Calculated properties

Ta₃Nb₃W₄Mo₂ (I4/mmm, #139)
functional: WC
calculated energy band gap: 0.0 eV

PdCu₂ (I4/mmm, #139)
functional: HSE
calculated energy band gap: 0.0 eV

SnPt₃Se₈ (P3̄m1, #164), neutral vacancy on the Pt sublattice (site 2 of 2), supercell size: 36 atoms
functional: r²SCAN+D3(BJ)
avg. 1NN radial relaxation around the defect (+ outward, − inward): 0.069 Å
greatest distance moved by any host atom: 0.289 Å

Ta₂Fe₃Ga (101̄0) surface (P6₃/mmc, #194), thickness t = 8.3 Å
functional: HSE
total magnetic moment per atom: 1.3 Bohr magnetons per atom

Ba3ZrRu2O9 (P63/mmc)
functional: PBEsol+DMFT
largest screened d-shell local moment in the paramagnetic phase: 0.985 μB
max. d-shell μ_inst: 1.688 μB

Hf4Fe (I4/m), (100) surface, 7.7 Å film
functional: LDA+SOC
total magnetic moment per atom: 0.0 Bohr magnetons per atom

HfTaS₂Te₂ (P3m1, #156)
functional: r²SCAN+D3(BJ)
a-axis length: 3.652 Å
cell parameter along the c axis: 12.78 Å

NbTe₄ (100) surface (P4/mcc, #124), thickness t = 13.0 Å
functional: HISS+SOC
E_surf: 0.1 J/m2

MgLaPd₂Ga (I4̄m2, #119), neutral vacancy on the Ga sublattice, supercell size: 25 atoms
functional: r²SCAN
avg. 1NN radial relaxation around the defect (+ outward, − inward): -0.021 Å
greatest distance moved by any host atom: 0.280 Å

MgZrTiO₅ (Cmc2₁, #36)
functional: BEEF-vdW
calculated largest energy gap near the Fermi level: 3.308 eV
calculated energy gap between occupied and unoccupied states: 3.308 eV

V2Rh3 (Immm), (001) surface, 20.6 Å film
functional: GGA-PBEsol
electronic DOS in a window of about ±0.2 eV centered on the Fermi energy: 1.106 states/eV per atom

BaHOBr (010) surface (Pnma, #62), thickness t = 8.6 Å
functional: HSEsol+SOC
remark: doubtful: it includes the strain energy of another functional's geometry
E_surf: 0.3 J/m2